Computed values

At the r2SCAN+rVV10 level, a C atom (in a molecule with no bond to the surface; bonded to N and 2 C; C-N 1.37 Å, C-C 1.40 to 1.41 Å) of intact adsorbed benzotriazole on Si(100)-(2×1) slab with one OH at the same end of every dimer in a row and one H at the opposite end (surface coverage 0.85 nm⁻²) (remark: the surface is metastable, as it has a lower form) shows a height z (z = 0 at the top heavy atom of the adsorbate-free surface) of 2.2 angstrom.

At the HSE06 (relaxed in HSE06) level, self-trapped holes (a peroxide at charge +2) in amorphous In-Zn oxide (In:Zn = 5:1) (EF = E_CBM, with the perfect film as reference) (remark: a learned potential made the glass; not checked against measurements, and a related check on crystals missed) shows a site standard deviation of E_f(q = +2) at EF = VBM of 0.52 eV and a site standard deviation of E_f(q = +1) at EF = VBM of 0.19 eV.

At the rev-vdW-DF2 level, the elementary step SiH4* → SiH3* + H* on the Si termination of tetragonal MoSi2(112) at 4.8 nm⁻² Cl precoverage (surface cell area 1.24 nm²) (remark: this method missed its lab check on clean surfaces' barriers; the saddle has no imaginary mode on a rigid slab) shows an activation energy from the adsorbed reactant of 0.23 eV and a difference in gas-referenced transition-state energy between the covered and clean surfaces (covered − clean) of -0.22 eV.

According to HSE06 hybrid DFT, V_O defect in the interface region of a-Y2O3 on a-SiO2 (a-Y2O3 side, 2.7 Å from interface 1, site with 4 Y nearest neighbors) (remark: one site in one model; the defect moves or rebonds away from this site; a lower structure may be missing; this method missed its lab check) has a (+2/0) charge transition level above the a-Y2O3 VBM of 3.97 eV, an Ec − E(+2/0), amorphous Y2O3 of 1.18 eV, a (+2/0) charge transition level above the a-SiO2 VBM of 5.49 eV and an Ec − E(+2/0), amorphous SiO2 of 1.98 eV.

According to PBEsol on r2SCAN geometries, O on N's site (4.3 Å into the electrode from the electrode's outer plane; nearest its centre are O at 0.0 Å, Ti at 2.2 Å and Ti at 2.2 Å) in a stack of amorphous ZrO2 capacitor with TiN(001) electrodes and 5.2 excess O atoms per nm² (remark: atoms' shifts narrowly missed their lab check; one small model of the interface) has an initial-state Ti 2p shift from the defect for the 3rd highest-valued of 3 atom sorts at 2.2 Å from the defect's centre, averaged over 4 atoms of 0.01 eV, an initial-state ΔBE(Ti 2p) due to the defect (single atom, 2nd highest ΔBE of 3 site types 2.2 Å from defect center) of 0.12 eV, a defect-induced initial-state Ti 2p binding-energy shift for one atom 2.2 Å from the defect center (highest value among 3 site types at that distance) of 0.20 eV and an average initial-state N 1s BE shift due to the defect for 10 atoms 3.0 Å from its center of 0.06 eV.

According to RPBE//rev-vdW-DF2, the reaction Si2Cl6* → 2 SiCl3* on Si-terminated PtSi(011) (axes b < a < c) precovered with 17.7 Pt per nm² (surface cell area 1.58 nm²) (remark: a lower path, on which other bonds change too, may exist; only an estimate, as no saddle converged; it binds differently on the clean surface; the clean surface's value is doubtful) has a difference in gas-referenced transition-state energy between the covered and clean surfaces (covered − clean) of 0.25 eV.

According to RPBE ΔSCF on r2SCAN+rVV10 geometries, an O atom (in C3NiO3; bonded to C; one of 3 alike) of the adsorbed product of the step Ni(CO)4 → Ni(CO)3* + CO* on clean (111) surface of copper (surface coverage 1.14 nm⁻²) (remark: its lab check passed, but had no case like this; the product may have lower forms) has an O 1s BE (vs. EF, one-point calibration to experiment) of 532.38 eV.

According to HSE06 on r2SCAN geometries, BP (F-43m) with Se on 3.12% of the P sites (1.3×10²¹ cm⁻³) (periodic array of neutral dopants, at the undoped r2SCAN lattice, no spin-orbit coupling) (remark: not checked against measurements) has a Fermi level relative to the conduction band minimum in the rigid-band model of the undoped host with the same number of electrons of 0.310 eV and a Fermi-level density of states N(EF) for the same number of electrons in rigid host bands of 6.9e+21 per eV per cm³.